Calculated properties

With transition-state theory on RPBE with r2SCAN+rVV10's prefactor, we obtain for a single Cu adatom at an A step (with a square microfacet) of Cu(111) (remark: the same calculation in r2SCAN+rVV10 missed its lab check on barriers; the prefactor is assumed, and may be tenfold off) a rate per path of descending the step by exchange (25 °C) of 300000 s⁻¹, a rate per path of descending the step by exchange (100 °C) of 7.1e+06 s⁻¹, a rate per path of descending the step by exchange (250 °C) of 2.6e+08 s⁻¹ and a rate per path of descending the step by exchange (400 °C) of 1.9e+09 s⁻¹.

Calculations on an isolated Ru adatom at the B-type step of Ru(0001), triangular microfacet, with every third step-edge site occupied by Ag with transition-state theory on PBEsol (remark: the same calculation in r2SCAN+rVV10 missed its lab check on barriers; the adatom is metastable, as it's lower once it enters or rearranges the surface; functionals disagree on its spin; the added element's arrangement is assumed; the prefactor is assumed, and may be tenfold off) yield a rate per path of descending the step by exchange (25 °C) of 67 s⁻¹, a rate per path of descending the step by exchange (100 °C) of 9500 s⁻¹, a rate per path of descending the step by exchange (250 °C) of 2.7e+06 s⁻¹ and a rate per path of descending the step by exchange (400 °C) of 6.1e+07 s⁻¹.